Calculated properties

r2SCAN run on GaInLi2Te4 (I-4, tetragonal) finished: hole eff. mass (directional harmonic avg.) = 0.413 m_0
r²SCAN+D4 run on BeZnCd2S4 (P-42m) finished: hole eff. mass (directional harmonic avg.) = 0.479 m_0, ω_max(Γ) of the simulation cell = 472.3 cm^-1
r2SCAN run on Ga4AlP4Sb (R3m, rhombohedral) (remark: doubtful: the gap is so narrow that the bands may be inverted) finished: hole eff. mass (directional harmonic avg.) = 0.210 m_0
PBEsol run on BiMg3ClI2 (Pm, monoclinic) finished: hole eff. mass (directional harmonic avg.) = 0.281 m_0, VRH shear modulus G = 5.29 GPa, polycrystalline Young's modulus (Hill) = 14.34 GPa, Poisson's ratio νH in the Hill approximation = 0.356, longitudinal wave speed cL in a polycrystal = 2.524 km/s
mBEEF run on K5BrI4 (I4/mmm, tetragonal) finished: hole eff. mass (directional harmonic avg.) = 1.530 m_0
LDA run on Bi3GaAl2Rb3H3 (R3, rhombohedral) finished: hole eff. mass (directional harmonic avg.) = 0.086 m_0, E_mix (ref. RbGaBiH and RbAlBiH, both P3m1) = 1.803 meV/atom
r2SCAN run on Zn3CaS2Se2 (R3m, rhombohedral) finished: hole eff. mass (directional harmonic avg.) = 0.667 m_0
LDA run on CsKRb2Br4F4 (Amm2) finished: hole eff. mass (directional harmonic avg.) = 1.949 m_0, E_mix (ref. CsRbBr2F2 and KRbBr2F2, both I4mm) = 7.692 meV/atom
r²SCAN+D3(BJ) run on Bi7SbSe12 (Pm, monoclinic) finished: hole eff. mass (directional harmonic avg.) = 1.288 m_0, ω_max(Γ) of the simulation cell = 209.9 cm^-1, E_mix (ref. Sb2Se3 and Bi2Se3, both Pnma) = 0.609 meV/atom
PBEsol run on Ga3Sc4N7 (R-3m, rhombohedral) finished: hole eff. mass (directional harmonic avg.) = 0.547 m_0, VRH shear modulus G = 137.4 GPa, polycrystalline Young's modulus (Hill) = 340.2 GPa, elastic stiffness constant C11 = 428.8 GPa, elastic stiffness constant C12 = 124.3 GPa
SOGGA run on Zn2NaKAs2 (P-3m1, trigonal) finished: hole eff. mass (directional harmonic avg.) = 0.095 m_0, VRH shear modulus G = 26.40 GPa, polycrystalline Young's modulus (Hill) = 64.27 GPa, elastic stiffness constant C11 = 123.7 GPa, elastic stiffness constant C12 = 39.01 GPa
TM run on AgCaTeCl (R-3m, rhombohedral) finished: hole eff. mass (directional harmonic avg.) = 0.530 m_0
PBEsol run on W2BaS6 (C2/m, monoclinic) finished: hole eff. mass (directional harmonic avg.) = 0.559 m_0, VRH shear modulus G = 18.42 GPa, polycrystalline Young's modulus (Hill) = 49.06 GPa, Poisson's ratio νH in the Hill approximation = 0.332, longitudinal wave speed cL in a polycrystal = 3.717 km/s
r2SCAN run on Ag2Sc2Ba2S4TeSe (Amm2, orthorhombic) (remark: doubtful) finished: hole eff. mass (directional harmonic avg.) = 0.612 m_0
PBEsol run on Li3KO2 (Pn-3m, cubic) (remark: doubtful) finished: hole eff. mass (directional harmonic avg.) = 4.485 m_0
r2SCAN run on HgCuAuSiS4 (I-4, tetragonal) finished: hole eff. mass (directional harmonic avg.) = 0.274 m_0
HSE06 run on CdSiPBi (I2_12_12_1, orthorhombic) finished: hole eff. mass (directional harmonic avg.) = 0.081 m_0
PBEsol run on ZnLi4N2 (R-3m, rhombohedral) finished: hole eff. mass (directional harmonic avg.) = 1.190 m_0, VRH shear modulus G = 47.02 GPa, polycrystalline Young's modulus (Hill) = 115.1 GPa, elastic stiffness constant C11 = 128.0 GPa, elastic stiffness constant C12 = 25.10 GPa
r²SCAN-L run on RhHgTlI6 (P312, trigonal) finished: hole eff. mass (directional harmonic avg.) = 0.946 m_0
r²SCAN+D3(BJ)-ATM+SOC run on AlTlSrTeSe3 (Aem2, orthorhombic) finished: hole eff. mass (directional harmonic avg.) = 0.489 m_0
LDA run on Li7NaO4 (Imm2, orthorhombic) finished: hole eff. mass (directional harmonic avg.) = 1.688 m_0
vdW-DF-C09 run on InGa2Al2Sb5 (I-4m2) (remark: doubtful: the gap is so narrow that the bands may be inverted) finished: hole eff. mass (directional harmonic avg.) = 0.063 m_0
r2SCAN run on CsRb5Cl2Br4 (C2/m) finished: hole eff. mass (directional harmonic avg.) = 1.880 m_0, ω_max(Γ) of the simulation cell = 115.9 cm^-1, E_mix (ref. Cs3ClBr2 and Rb3ClBr2, both Immm) = 2.751 meV/atom
r2SCAN run on RbCsGeBrCl3 (Imm2, orthorhombic) finished: hole eff. mass (directional harmonic avg.) = 0.175 m_0, ω_max(Γ) of the simulation cell = 207.0 cm^-1